[r²SCAN] silicon-I, C_Si-Cl_i pair, spin-polarized, total moment 1 μB at charge state 0 and 0 μB at charge state -1, not the lowest-energy structure but a metastable one at charge state 0 (remark: it has rearranged away from the named sites; such values missed their lab check): ΔE_rel at q = 0, initial geometry q = -1 = 0.18 eV, S_HR in charge state 0, from the geometry of charge state -1 = 13, effective phonon energy ħΩ in charge state 0, along the 0/-1 configuration coordinate = 14 meV, ΔE_rel at q = -1, initial geometry q = 0 = 0.20 eV, S_HR in charge state -1, from the geometry of charge state 0 = 12, effective phonon energy ħΩ in charge state -1, along the 0/-1 configuration coordinate = 17 meV